Calculated properties

In experiments on AlAs (zincblende, F-43m), the electron affinity is 3.5 eV (298 K). zinc-blende AlAs (1 1 0) in F-43m, cubic (8.0 Å thick layer) was studied in PBEsol, where its conduction band minimum below the vacuum level equals 4.35 eV.

Within rVV10, a sheet of Mg2SeI2 in P-3m1 (3 layers) is found to have a conduction band minimum below the vacuum level of 3.88 eV.

Within vdW-DF3-opt2, RbH2OF (0 1 0) in Pnma, orthorhombic (4.1 Å thick layer) (remark: doubtful: the cells may differ in a second way, such as a distortion that only some of them made, so their differences needn't come from the stated change) is found to have a conduction band minimum below the vacuum level of 1.51 eV.

A (001) film of RbAgS3 (about 10 Å thick (on the ordered crystal's own axes), with Te for the outermost S) was studied in PBEsol+D3(BJ), where its conduction band minimum below the vacuum level equals 3.48 eV.

CdGaSbSe (11-20) in R3m, rhombohedral (19.4 Å thick layer) was studied in HSE06, where its conduction band minimum below the vacuum level equals 3.94 eV.

Within HSE06+D3(BJ), a sheet of Hf3SSe2Te3 in R3, rhombohedral (1-layer slab) is found to have a conduction band minimum below the vacuum level of 4.55 eV.

Within PBEsol, Cs2PtF4Cl2 (1 0 0) in I4/mmm, tetragonal (3.5 Å thick layer) is found to have a conduction band minimum below the vacuum level of 4.17 eV.

Within WC, the (100) surface of InGa4P4Sb in Imm2 (4.0 Å film) is found to have a conduction band minimum below the vacuum level of 3.70 eV.

SrCa2Te3 (0 1 0) in Immm, orthorhombic (12.8 Å thick layer) was studied in PBEsol, where its conduction band minimum below the vacuum level equals 2.99 eV.

Within HSE06, the (11-20) surface of CuGeAsS in R3m (7.6 Å film) is found to have a conduction band minimum below the vacuum level of 4.52 eV.

The (100) surface of CdAs2 in Pna21 (10.3 Å film) was studied in LDA, where its conduction band minimum below the vacuum level equals 3.73 eV.

Within r2SCAN, Pb3SnSe4 (0 1 0) in C2/m, monoclinic (8.6 Å thick layer) is found to have a conduction band minimum below the vacuum level of 3.46 eV.

Al2BP2As (11-20) in P3m1, trigonal (3.7 Å thick layer) was studied in TM, where its conduction band minimum below the vacuum level equals 3.90 eV.

LiO (0 0 1) in Pnma, orthorhombic (15.4 Å thick layer) was studied in PBEsol, where its conduction band minimum below the vacuum level equals 2.38 eV.

Within HISS, Ti_{Hf} (12-fold site) in a sheet of HfSTe (1 out of 12) (remark: doubtful) is found to have a conduction band minimum below the vacuum level of 4.94 eV.

Ca2BiF (1 0 0) in P21/c, monoclinic (8.8 Å thick layer) was studied in HSE06, where its conduction band minimum below the vacuum level equals 2.11 eV.

Ba2Se3 (0 0 1) in P-1, triclinic (6.5 Å thick layer) was studied in PBEsol, where its conduction band minimum below the vacuum level equals 2.22 eV.

MgZn2N2 (11-20) in P-3m1, trigonal (6.6 Å thick layer) was studied in WC, where its conduction band minimum below the vacuum level equals 3.50 eV.

Within HSE06, the (11-20) surface of HgGa4P4Se in R3m (3.9 Å film) is found to have a conduction band minimum below the vacuum level of 3.70 eV.

A sheet of α-MgCl2 in R-3m, rhombohedral (2-layer-thick film) was studied in r2SCAN+D3(BJ), where its conduction band minimum below the vacuum level equals 1.68 eV.

Within rev-vdW-DF2, a sheet of Pb2ZnO2Cl2 in C2/m, monoclinic (2-layer-thick film) is found to have a conduction band minimum below the vacuum level of 3.11 eV.

Within r2SCAN+D3(BJ), a sheet of SbTeCl in P3m1, trigonal (2-layer-thick film) (remark: doubtful) is found to have a conduction band minimum below the vacuum level of 6.22 eV.

Within HISS, 2H delafossite AgAlO2 (10-10) (10.0 Å thick layer) is found to have a conduction band minimum below the vacuum level of 3.06 eV.

Within PBEsol, ScCrO3 (0 0 1) in Pnma, orthorhombic (5.0 Å thick layer) (remark: not the ground state) is found to have a conduction band minimum below the vacuum level of 3.79 eV.